First-principles data

ordered ZnS0.4Se0.2Te0.4 (#160), +0.5% uniaxial strain along [1-100] by MACE-MPA-0+D3(BJ) (machine-learned potential) -> volume 23.6 Å^3/atom